Computed values

Co4Ga3Sn in R-3m, no. 166, Si replacing Sn, 1 in 4 by DFT-PBEsol → near-Fermi-level density of states (DOS, window half-width ≈ 0.4 eV) 0.569 states/eV per atom, spin polarisation near the Fermi level 14.89 %, highest spin moment of any atom 0.659 μB
PtPd2Ag6 in C2/m, (100) surface, 16.9 Å film by DFT-PBEsol → calculated VBM–CBM gap 0.00 eV
CuHgInTe3 in Cm, (010) surface, 6.7 Å film by DFT-HSE06 → calculated E_g (direct) 1.453 eV
LaPdAuSn2(010) surface in P2_1/m, no. 11, 9.2 Å film by DFT-r2SCAN → nearest-neighbor distance averaged over all atoms 2.798 angstrom, separation of the film's two opposite outermost atomic planes 7.673 angstrom, closest atom–atom distance 2.592 angstrom
NbRhNi(100) surface in Amm2, no. 38, 17.3 Å film by r2SCAN+rVV10 → γ_surf 2.81 J m⁻²
ordered Sn0.5Ge0.25Si0.25 in I-42d, no. 122, neutral Ge vacancy defect, 32-atom cell, from the pure elements by DFT-r2SCAN (remark: doubtful) → energy of formation 2.00 eV
NaAl11N12 in P1, no. 1, middle pair by DFT-HSE06 (remark: doubtful: a hybrid seldom loses a moment, so this one has probably kept a false state from its start) → calculated maximum gap around the Fermi energy 3.430 eV, calculated E_LUMO − E_HOMO 1.086 eV, net spin magnetization integrated over the cell 0.000 μB, highest spin moment of any atom 0.531 μB
BaInBi4 in F-43m, no. 216 by rev-vdW-DF2 (remark: doubtful) → near-Fermi-level density of states (DOS, window half-width ≈ 0.4 eV) 0.558 states/eV per atom
TaCrP in P-62m by optB88-vdW → E_f -0.62 eV atom⁻¹
Po(11-20) surface in R-3m, no. 166, 11.9 Å film by DFT-HSE06 (remark: doubtful) → workfunction 4.55 eV
CaPd2SiP in I4mm, no. 107 by DFT-PBEsol → lowest Γ-point phonon frequency excluding acoustic modes (imaginary reported as negative) 97.28 1/cm
HfZrCoAs, slab cut parallel to the (100) plane, about 10 Å thick (on the ordered crystal's own axes), with Bi for the outermost As by DFT-PBEsol → workfunction 4.09 eV
LaAuSTe in R-3m, no. 166, nanosheet, 2 layers by HSE06+D3(BJ) (remark: doubtful) → calculated E_g (direct) 0.327 eV
ordered In0.2Ga0.8As0.4Sb0.6 in R3m, no. 160, P replacing Sb (site 3 of 3), 1 in 9 by DFT (LDA) (remark: doubtful: it includes the strain energy of another functional's geometry) → substitutional energy -0.29 eV
kesterite Cu2ZnGeTe4, In replacing Cu (site 1 of 2), 1 in 10 by r2SCAN+SOC (remark: doubtful: it includes the strain energy of another functional's geometry) → substitutional energy 0.55 eV
V2AuS4 in Imm2, (100) surface, 4.7 Å film by PBEsol+DMFT → long-time d-shell moment in the paramagnet (maximum over sites) 0.380 μB, max. d-shell μ_inst 1.829 μB, quasiparticle mass renormalization 1.338